[r²SCAN] chromium sesquiselenide (P3̄1c, no. 163), at 300 K (remark: metallic, and in good metals electrons carry most of the heat; the lattice part leaves out scattering by electrons, so may be too high): lattice thermal conductivity κL in the a direction = 7.7 W/m·K, κL,b = 7.7 W/m·K, κph ∥ c = 4.6 W/m·K
[r²SCAN] CrB-type manganese monoboride, at 600 K (remark: metallic, and in good metals electrons carry most of the heat; by PBEsol, their part is 39 W/(m K) at 300 K; the lattice part leaves out scattering by electrons, so may be too high): lattice thermal conductivity κL in the a direction = 30 W/m·K, κL,b = 30 W/m·K, κph ∥ c = 38 W/m·K
[r2SCAN+rVV10] IrAsS₄ (C2/m, no. 12), at 300 K: lattice thermal conductivity κL in the a direction = 8.6 W/m·K, κL,b = 38 W/m·K, κph ∥ c = 33 W/m·K
[r²SCAN] YBiO₃ (C2/c, no. 15), at 600 K: phononic part of the thermal conductivity = 1.3 W/m·K, lattice thermal conductivity without isotope scattering = 1.3 W/m·K, κL at 100 nm grain size = 1.2 W/m·K, lattice thermal diffusivity = 0.55 mm²/s, CV per unit volume = 2.41 MJ/(m³ K), anharmonic linewidth/frequency (heat-capacity-weighted, %) = 5.9